Computed values

r2SCAN+U run on Rb5Mn6F17 (space group Immm, No. 71) finished: energy of formation = -2.99 eV/atom
r2SCAN+D4 run on SiHBr3 (space group Pnma) finished: energy of formation = -0.69 eV/atom
r2SCAN+U+rVV10 run on Na2Mn3Cl8 (space group R-3m) finished: energy of formation = -1.77 eV/atom
r²SCAN run on Pt2CuAl (space group I4/mmm, No. 139) finished: energy of formation = -0.76 eV/atom
r2SCAN+U run on Fr9Mn2O2F9 (space group Imm2, No. 44) finished: energy of formation = -2.52 eV/atom
r2SCAN+rVV10 run on Ba2Lu2S5 (space group Cmc21) finished: energy of formation = -2.38 eV/atom
r2SCAN+U run on GaVMoF6 (space group R3m) finished: energy of formation = -2.56 eV/atom
r²SCAN run on Ti2NiP2 (space group Cmc21, No. 36) finished: energy of formation = -1.05 eV/atom